First-principles data

* low-density a-InGaZnO₄ (ρ = 4.75 g/cm³), O atom (bonded to 3 Ga; 2.10 Å from the defect) at an O vacancy (charge +2; the missing O was bonded to 2 In and 1 Ga; nearest metals Ga at 2.0 Å, In at 2.4 Å, Zn at 2.8 Å, Ga at 2.8 Å and In at 2.8 Å): LAK on r2SCAN geometries (remark: such values missed their lab check; a learned potential made the glass; includes a lasting rearrangement of the glass) quadrupole coupling C_Q of ¹⁷O 5.37 MHz
* a-SiO₂ with a surface OH coverage of 4.1 per nm², reaction O-H* + Ru(EtCp)2 → O-Ru(EtCp)* + EtCpH (Ru(EtCp)2 = bis(ethylcyclopentadienyl)ruthenium) at a full inhibitor layer of acetic acid (bound by AcOH + OH* → C2H3O2* + H2O; 3.4 per nm²), less one molecule per cell,, surface cell area 1.45 nm², p = 10 Pa: transition-state theory on HSE06-D3(BJ)//r2SCAN+rVV10 (remark: not checked against measurements; one patch of a glass that a learned potential made; the slab has a lower form; with estimated vibrations) Arrhenius activation energy of the reaction from the adsorbed state (250 °C) 2.24 eV, log10 of the rate constant of the reaction from the adsorbed state in s⁻¹ (250 °C) -10.6, log10 of the reverse rate constant in s⁻¹ (250 °C) 6.1, Arrhenius activation energy of desorption of the gaseous product (250 °C) 1.04 eV, log10 of the rate constant of desorption of the gaseous product in s⁻¹ (250 °C) 7.7, log10 of the reaction probability per collision (250 °C) -21.8